First-principles data

Q: What does PW91 give for the (11-20) face of hexagonal molybdenum monophosphide (t_film = 6.5 Å) (remark: doubtful: it includes the strain energy of another functional's geometry)?
A: The surface energy is 2.3 J/m².

In the lab, SiC (phase not stated) shows a mean surface energy of 2.8 J/m² (ceramic).
Task: estimate the DFT (PBE) result for the (11-20) face of hexagonal carborundum (space group P6_3/mmc) (t_film = 4.3 Å) (remark: doubtful: it includes the strain energy of another functional's geometry).
Answer: surface energy 3.0 J/m²

Task: estimate the rev-vdW-DF2 result for the (110) surface of zinc-blende GaSb (space group F-43m) (10.8 Å film).
Answer: surface energy 0.6 J/m²

Q: What does PET-OMAD-S (machine-learned potential) give for the (110) face of tetragonal ZrTi2N3 (space group I4/mmm) (t_film = 8.7 Å)?
A: The surface energy is 1.3 J/m².

Q: What does r2SCAN meta-GGA give for the (111) face of cubic CdH2 (space group Fm-3m) (t_film = 14.6 Å) (remark: doubtful: the cells may differ in a second way, such as a distortion that only some of them made, so their differences needn't come from the stated change)?
A: The surface energy is 0.0 J/m².

Q: What does SevenNet-0 (machine-learned potential) give for the (001) face of rock salt gadolinium mononitride (t_film = 19.7 Å)?
A: The surface energy is 0.7 J/m².

Task: estimate the PET-OMat-S (machine-learned potential) result for the (100) face of orthorhombic FeAlF5 (space group Immm) (t_film = 9.0 Å).
Answer: surface energy 0.7 J/m²

Q: What does DFT (PBE) give for the (010) face of monoclinic Ta4WTiC6 (space group C2/m) (t_film = 9.4 Å)?
A: The surface energy is 3.3 J/m².

Task: estimate the EAM (force field) result for the (100) face of orthorhombic PdAg3 (space group Pnnm) (t_film = 5.0 Å).
Answer: surface energy 1.0 J/m²

Task: estimate the DFT (PBE) result for the (100) face of tetragonal Ag2ZnSiSe4 (space group I-4) (t_film = 12.0 Å).
Answer: surface energy 0.3 J/m²

Q: What does MACE-MPA-0 (machine-learned potential) give for the (001) face of pseudobrookite magnesium dititanate (t_film = 10.0 Å)?
A: The surface energy is 1.1 J/m².

Q: What does DFT (PBEsol) give for the (010) surface of PdNiSi2 (space group Pmc21) (5.8 Å film)?
A: The surface energy is 2.0 J/m².

Task: estimate the SevenNet-l3i5 (machine-learned potential) result for the (110) face of orthorhombic MgCd2ZnS2O2 (space group Amm2) (t_film = 7.0 Å).
Answer: surface energy 0.6 J/m²

Q: What does DFT (PBE) give for the (110) surface of TiNbCN (space group P4/mmm) (4.4 Å film)?
A: The surface energy is 1.4 J/m².

Experiment gives ZrO2 (tetragonal, P42/nmc) a mean surface energy of 0.9 J/m² (powder, nanostructure, surface enthalpy, nanocrystalline, area from XRD crystallite size, oxide melt solution calorimetry).
Q: What does vdW-DF-cx give for the (100) surface of ZrO2 (space group P42/nmc) (9.1 Å film) (remark: doubtful: it includes the strain energy of another functional's geometry)?
A: The surface energy is 1.7 J/m².

Q: What does DFT (PBE) give for the (10-10) face of trigonal Ti3CN2 (space group P-3m1) (t_film = 10.5 Å)?
A: The surface energy is 3.0 J/m².

Task: estimate the DFT (PBE) result for the (110) surface of B2 CoAl (space group Pm-3m) (8.0 Å film).
Answer: surface energy 2.3 J/m²

Task: estimate the PBE+D3(BJ) result for the (11-20) face of trigonal InBP2 (space group P3m1) (t_film = 7.3 Å) (remark: doubtful: it includes the strain energy of another functional's geometry).
Answer: surface energy 0.3 J/m²

Q: What does r2SCAN meta-GGA give for the (0001) face of beta-germanium(IV) nitride (space group P6_3/m) (t_film = 7.7 Å) (remark: doubtful: it includes the strain energy of another functional's geometry)?
A: The surface energy is 2.3 J/m².

Task: estimate the PW91 result for the (001) surface of MnWO4 (space group P2/c) (7.5 Å film) (remark: doubtful: it includes the strain energy of another functional's geometry).
Answer: surface energy 1.0 J/m²

Q: What does DFT (PBEsol) give for the (001) surface of ZrS2 (space group P21/c) (6.2 Å film)?
A: The surface energy is 0.6 J/m².

Q: What does DFT (PBEsol) give for the (100) surface of PtNiAl2 (space group Pmn21) (4.1 Å film)?
A: The surface energy is 1.8 J/m².

Task: estimate the rigid-ion Morse (force field) result for the (100) surface of Sr2ZrSnO6 (space group P4/mbm) (8.7 Å film).
Answer: surface energy 1.8 J/m²

Q: What does r2SCAN meta-GGA give for the (100) face of orthorhombic Ni3Fe (space group Pmmn) (t_film = 6.0 Å) (remark: doubtful: it includes the strain energy of another functional's geometry)?
A: The surface energy is 2.2 J/m².